Calculated properties

crystal  case  theory  distance from the Er atom to its nearest neighbour, Si (charge +1) [Å]  displacement of the Er atom from the lattice site (charge +1) [Å]  distance from the Er atom to its nearest neighbour, Si (charge 0) [Å]  displacement of the Er atom from the lattice site (charge 0) [Å]  distance from the Er atom to its nearest neighbour, Si (charge -1) [Å]  displacement of the Er atom from the lattice site (charge -1) [Å]
elemental silicon  substitutional Er dopant  DFT (r2SCAN)  2.67  1.04  2.68  0.97  2.70  0.98